Simulation summary

Crystal  Symmetry  Case  Method  Result
PbO  -  two-dimensional crystal  SCAN  ionization potential 4.7 eV
CdMg4Te5  No. 8  -  PBEsol  cell volume per atom 34 Å³ per atom